Calculated properties

When a surface O atom (bonded to H and Si, and to Hf of the adsorbate; donating an H bond to Cl; level with the adsorbate-free surface's top heavy atom; one of 2 alike) beside the adsorbed product of the step O-H* + HfCl4 → O-HfCl3* + HCl on α-quartz SiO2(10-10) with 7.6 vicinal silanols per nm² (coverage 0.76 per nm²) is calculated with r²SCAN ΔSCF on r²SCAN+rVV10 geometries (remark: its lab check passed, but had no case like this; the product may have lower forms), the O 1s BE (vs. E_vac of the adsorbate-free surface, one-point calibration to experiment) is 538.95 eV, the O 1s chemical shift referenced to the substrate's own O 1s line is 0.83 eV, the O 1s XPS shift due to initial-state effects, measured from the substrate's own peak is 0.65 eV and the final-state (screening) contribution to the O 1s binding energy shift from the substrate line is 0.18 eV.
We ran r²SCAN ΔSCF on r²SCAN+rVV10 geometries on a surface O atom (bonded to H and Hf, and to Hf of the adsorbate; 0.1 Å above the adsorbate-free surface's top heavy atom) beside the adsorbed product of the step O-H* + HfCl4 → O-HfCl3* + HCl on hydroxylated monoclinic HfO2(-111), with 2.3 terminal OH and 2.3 bridging OH per nm² (coverage 0.76 per nm²) (remark: its lab check passed, but had no case like this; the product may have lower forms) and found that its O 1s BE (vs. E_vac of the adsorbate-free surface, one-point calibration to experiment) is 537.24 eV, its O 1s chemical shift referenced to the substrate's own O 1s line is 2.04 eV, its O 1s XPS shift due to initial-state effects, measured from the substrate's own peak is 1.01 eV and its final-state (screening) contribution to the O 1s binding energy shift from the substrate line is 1.03 eV.
When a surface O atom (bonded to 2 H; accepting 2 H bonds from O, donating an H bond to O; 0.5 Å above the adsorbate-free surface's top heavy atom) beside reacted MeCHO (bonded to the surface, from which H2O came loose) on non-crystalline Al2O3 carrying 7.2 OH per nm² of surface (coverage 0.90 per nm²) is calculated with HSE06 ΔSCF on r²SCAN+rVV10 geometries (remark: one small patch, and a learned potential made the glass; the surface is metastable, as it has a lower form; other products may be lower), the O 1s BE (vs. E_vac of the adsorbate-free surface, one-point calibration to experiment) is 538.28 eV and the O 1s chemical shift referenced to the substrate's own O 1s line is 2.29 eV.